[r2SCAN] (110) Li8Ga surface [I4/mmm]: adsorption energy E_ads of N at the r2SCAN level = -1.20 eV
[r2SCAN] C40 niobium disilicide, slab: large (remark: −1.24 eV and −0.96 eV on other faces): adsorption energy E_ads of N at the r2SCAN level = -1.93 eV
[r2SCAN] (111) W3Os2SiC surface [Fd-3m], slab: large: adsorption energy E_ads of N at the r2SCAN level = -2.02 eV, adsorption energy E_ads of O at the r2SCAN level = -1.82 eV, r2SCAN adsorption energy of N relative to that of O = -0.20 eV
[r2SCAN] (0001) Ru2Ir3B3 surface [P6_3/mmc], slab: large: adsorption energy E_ads of N at the r2SCAN level = -1.30 eV, adsorption energy E_ads of O at the r2SCAN level = -0.08 eV, r2SCAN adsorption energy of N relative to that of O = -1.22 eV
[r2SCAN] (100) Fe2MnAl surface [I4/mmm], slab: large: adsorption energy E_ads of N at the r2SCAN level = -1.95 eV, adsorption energy E_ads of O at the r2SCAN level = -1.47 eV, r2SCAN adsorption energy of N relative to that of O = -0.49 eV
[r2SCAN] (001) OsIr2 surface [Cmcm]: adsorption energy E_ads of N at the r2SCAN level = -0.63 eV, adsorption energy E_ads of O at the r2SCAN level = 0.39 eV, r2SCAN adsorption energy of N relative to that of O = -1.02 eV
[r2SCAN] (100) Ca3GaO surface [Pm-3m]: adsorption energy E_ads of N at the r2SCAN level = -1.91 eV
[r2SCAN] (121) Co4Ni15OsPt20 surface [I4/m], slab: large: adsorption energy E_ads of N at the r2SCAN level = -0.59 eV, adsorption energy E_ads of O at the r2SCAN level = 0.04 eV, r2SCAN adsorption energy of N relative to that of O = -0.63 eV
[r2SCAN] (102) OsIr surface [P4/nmm], slab: large: adsorption energy E_ads of N at the r2SCAN level = -1.27 eV, adsorption energy E_ads of O at the r2SCAN level = -0.32 eV, r2SCAN adsorption energy of N relative to that of O = -0.95 eV
[r2SCAN] (20-1) Nd4SmTbTa2N8 surface [C2]: adsorption energy E_ads of N at the r2SCAN level = -0.04 eV
[r2SCAN] (100) MnFeOs2 surface [Ama2], slab: large: adsorption energy E_ads of N at the r2SCAN level = -1.18 eV, adsorption energy E_ads of O at the r2SCAN level = -0.82 eV, r2SCAN adsorption energy of N relative to that of O = -0.36 eV
[r2SCAN] (110) LiFeIr2 surface [Fm-3m], slab: large: adsorption energy E_ads of N at the r2SCAN level = -1.28 eV, adsorption energy E_ads of O at the r2SCAN level = -0.37 eV, r2SCAN adsorption energy of N relative to that of O = -0.90 eV
[r2SCAN] (010) MnIrB surface [Cmcm], slab: large: adsorption energy E_ads of N at the r2SCAN level = -0.38 eV, adsorption energy E_ads of O at the r2SCAN level = 0.16 eV, r2SCAN adsorption energy of N relative to that of O = -0.54 eV